Q: What does PBEsol ΔSCF on r2SCAN+rVV10 geometries give for a surface Al atom (bonded to 3 O, and to I of the adsorbate; 0.5 Å above the adsorbate-free surface's top heavy atom) beside reacted HfI4 (split into HfI3 (on Al and O) and I (on Al)) on clean α-Al2O3(0001) surface (coverage 0.73 per nm²) (remark: its lab check passed, but had no case like this; its calibration, in a metal, may not carry over; other products may be lower)?
A: The aluminum 2p3/2 ionisation energy referred to the adsorbate-free surface's vacuum level after calibration against a single measured line is 77.68 eV.